Q: What does PET-MAD-S 1.6 (machine-learned potential) give for SiS2 in No. 194 (remark: doubtful: it includes the strain energy of another functional's geometry)?
A: The structural energy difference relative to the P6322 form is 341.4 meV/atom.